Computed values

AuGaTe2 in I4/mcm
functional: DFT-LDA
remark: doubtful: it includes the strain energy of another functional's geometry
heat of formation: 0.1 eV atom⁻¹

WGeO4 in I-4m2, tetragonal
functional: GGA-PBE
calculated density: 6.193 g cm⁻³
average nearest-neighbor distance ⟨d_NN⟩: 1.975 Å
a: 3.860 Å
lattice parameter c: 11.54 Å
mean distance between the tungsten site and the 6 closest atoms: 1.940 Å

ScInN2 in Cmmm
functional: GGA-PBE
computed minimum direct band gap: 1.281 eV

IrFeCoSi in F-43m
functional: MACE-MPA-0 (machine-learned potential)
polycrystalline shear modulus in the Voigt-Reuss-Hill approximation: 58.88 GPa
polycrystalline Young's modulus (Hill): 163.5 GPa
c11: 275.7 GPa
c12: 229.9 GPa
c44: 108.5 GPa
ν (Hill average): 0.389

zinc-blende Si0.5Ge0.5, (001)-plane biaxial strain: -1.5%
functional: WC
strain energy: 4.673 meV per atom
average of the two in-plane principal stresses (tension taken as positive): -2.397 GPa

ordered SnS1.5Se0.5 in P3m1, trigonal, (0001)-plane biaxial strain: +1%
functional: PBE+D3(BJ)
a: 3.746 Å
lattice parameter c: 23.31 Å
calculated density: 4.838 g cm⁻³
average nearest-neighbor distance ⟨d_NN⟩: 2.629 Å
distance from sulfur to the closest atom in its first coordination shell: 2.603 Å
longest S–neighbour distance in the first coordination sphere: 2.608 Å

Ge4SiC3 in P3m1, trigonal
functional: GGA-PBEsol
a: 3.448 Å
lattice parameter c: 11.72 Å
calculated density: 4.880 g cm⁻³
average nearest-neighbor distance ⟨d_NN⟩: 1.994 Å
distance from silicon to the closest atom in its first coordination shell: 2.290 Å
longest Si–neighbour distance in the first coordination sphere: 2.346 Å

WTi3Se5TeS2 in P3m1, +3% shear strain between [1-100] and [0001]
functional: DFT-LDA
average DOS within approximately ±0.4 eV of the Fermi level: 0.449 states/eV per atom

ordered Hf0.5Zr0.5O2 in P-4m2, tetragonal, (001)-plane biaxial strain: +2.4%
functional: BLYP
average volume per atom: 12 Å³ per atom

CuPt-ordered GaP0.5As0.5
functional: MACE-MPA-0+D3(BJ) (machine-learned potential)
heat of formation: -0.4 eV atom⁻¹

SnZrGe4Si2O16 in Cm, monoclinic
functional: HSE06@PBE
computed minimum direct band gap: 3.998 eV

rock-salt CaSe, uniaxial strain ε = +1.5% along [110]
functional: GGA-PBE
average volume per atom: 27 Å³ per atom

HgZnS2 in P3m1
functional: GGA-PBEsol
average volume per atom: 22 Å³ per atom

LuCsS2 in P63/mmc, hexagonal, (0001)-plane biaxial strain: -3%
functional: GGA-PBEsol
strain along the (0001) plane normal: 1.582 %

NbW3 in Cmmm
functional: MACE-MPA-0 (machine-learned potential)
average volume per atom: 17 Å³ per atom

wurtzite InSb in P63mc, hexagonal, optimized starting from the Cmc2_1 phase
functional: r2SCAN+SOC
K_0: 43 GPa
lab value: InSb (zincblende, F-43m): bulk modulus = 47.4 GPa

NbLi2AsO6 in R3, rhombohedral
functional: GGA-PBEsol
computed minimum direct band gap: 3.061 eV

Zn5Se2Te3 in R3m, -3.6% biaxial strain in the (0001) plane
functional: GGA-PBEsol
average volume per atom: 24 Å³ per atom

Sn2Ge5Si5 in P3m1, trigonal
functional: GFN1-xTB (tight binding)
polycrystalline shear modulus in the Voigt-Reuss-Hill approximation: 26.36 GPa
polycrystalline Young's modulus (Hill): 69.95 GPa
c11: 101.0 GPa
c12: 48.93 GPa
c13: 45.49 GPa
c33: 125.9 GPa

SnGeSi4O12 in C2, monoclinic, (001)-plane biaxial strain: -1.6%
functional: RPBE
remark: doubtful: it includes the strain energy of another functional's geometry
strain energy: 3.782 meV per atom

Cu2GaAlTe4 in I-4
functional: WC
remark: doubtful
electron band mass: 0.07 m0

BiAuO2 in P3m1, trigonal
functional: GGA-PBE
electron band mass: 0.54 m0

Cu2SeBr2 in Pmmm, orthorhombic
functional: rev-vdW-DF2
average DOS within approximately ±0.2 eV of the Fermi level: 0.874 states/eV per atom

gamma-AlTi
functional: GGA-PBEsol
c13: 91.72 GPa
c33: 176.0 GPa
c44: 120.8 GPa
ν (Hill average): 0.250
v_L (polycrystal): 7.418 km/s
S-wave velocity of the polycrystalline material: 4.280 km/s
lab value: AlTi (γ, P4/mmm): Poisson's ratio = 0.238